When a two-dimensional structure of ordered Sn0.5Ge0.5S (Pmc21) (1 ML) is calculated with rVV10, the cleaving energy is 0.55 J m⁻².
We ran CHGNet 0.3.0+D3(BJ) (machine-learned potential) on a sheet of 3R-MoS2 (R3m) (3 layers) and found that its cleaving energy is 0.47 J m⁻².
We ran PET-OMat-S+D3(BJ) (machine-learned potential) on a two-dimensional structure of ordered GaTe0.5Se0.5 (Cm) (1 ML) and found that its cleaving energy is 0.30 J m⁻².
We ran PBE+D3(BJ) on a sheet of TaMoS4 (Pmmn) (2 layers) and found that its cleaving energy is 0.58 J m⁻².
We ran r2SCAN+D3(BJ) on a sheet of orthorhombic SiP (Cmc21) (1 layer) and found that its cleaving energy is 0.30 J m⁻².
We ran r2SCAN+rVV10 on a two-dimensional structure of boron arsenide (BAs) (P63/mmc) (3 monolayers) and found that its cleaving energy is 0.34 J m⁻².
When a two-dimensional structure of ordered InTe0.5Se0.5 (R3m) (2 monolayers) is calculated with DFT-LDA, the cleaving energy is 0.18 J m⁻².
We ran PBE+D3(BJ) on a two-dimensional structure of scandium palladium iodide (ScPd5I2) (I4/mmm) (1 ML) and found that its cleaving energy is 0.62 J m⁻².
When a two-dimensional structure of orthorhombic lead(II) oxide (2 monolayers) is calculated with r2SCAN+rVV10, the cleaving energy is 0.37 J m⁻².
When a two-dimensional structure of CdI2-type platinum diselenide (2 monolayers) is calculated with DFT-LDA (remark: doubtful: it includes the strain energy of another functional's geometry), the cleaving energy is 0.45 J m⁻².
When a two-dimensional structure of Sb2Se2Te (R3m) (1 ML) is calculated with r2SCAN+D3(BJ), the cleaving energy is 0.35 J m⁻².
When a sheet of rhombohedral GeSe (R3m) (1 layer) is calculated with rev-vdW-DF2, the cleaving energy is 0.49 J m⁻².